| Formula | Symmetry | Case | Method | Remark | Work function φ [eV] |
|---|---|---|---|---|---|
| TaAsBr | - | neutral Ta vacancy in a sheet, 36-atom cell | DFT (r2SCAN) | doubtful | 4.28 |
| Mn2ZnAl | P4/mmm | (110) surface, 5.8 Å film | DFT-PBEsol | - | 4.37 |